Simulation summary

compound, space group, system, theory, remark, result
SrAgNiAs2, #119, "neutral arsenic antisite on the silver site (As_Ag), biaxially strained by +2% in the (001) plane, cell of 25 atoms", r²SCAN+rVV10, -, density of states within about 0.4 eV of the Fermi level 0.396 states/eV per atom
rock-salt LaAs, -, -, revPBE, -, density of states within about 0.4 eV of the Fermi level 0.163 states/eV per atom
delafossite PdCoO2, -, -, DFT-PBE, -, density of states within about 0.4 eV of the Fermi level 0.341 states/eV per atom
ordered Sn0.5Si0.5S0.5Te0.25Se1.25, -, 2D sheet, DFT-PBEsol, -, density of states within about 0.4 eV of the Fermi level 0.186 states/eV per atom; energy of mixing from SnSiSSe3 and SnSiSTe3 as such sheets 13.39 meV/atom
TaMoS4, #164, "neutral vacant sulfur site (Va_S) (site 1 of 4), 36-atom host supercell", DFT (LDA), doubtful, density of states within about 0.4 eV of the Fermi level 0.295 states/eV per atom
ZrN, #194, "carbon-on-nitrogen substitution (C_N), C doping level: 5.56%", DFT-PBEsol, -, density of states within about 0.4 eV of the Fermi level 0.267 states/eV per atom
Ni3O4 spinel, -, "manganese-on-nickel substitution (Mn_Ni) (4-fold site), 1 out of 12", DFT-PBEsol, doubtful, density of states within about 0.4 eV of the Fermi level 0.535 states/eV per atom; net spin moment of the cell 3.014 μB; largest spin moment on one atom 2.966 μB
W2Ti2C3Si, #164, "niobium-on-tungsten substitution (Nb_W) (6-fold site), Nb doping level: 25%", DFT-PBEsol, -, density of states within about 0.4 eV of the Fermi level 0.373 states/eV per atom